First-principles data

* tetragonal InCuGeS$_{4}$ [I$\bar{4}$], +2% biaxial strain in the (100) plane: GGA-PBEsol strain energy per atom 3.395 meV per atom, average in-plane normal stress (+ tensile, − compressive) 1.224 GPa
* trigonal sodium thorium phosphide (Na$_{2}$ThP$_{2}$) [P$\bar{3}$m1], +3% uniaxial strain along [0001]: LDA+SOC strain energy per atom 3.143 meV per atom, uniaxial stress (tension positive) 1.477 GPa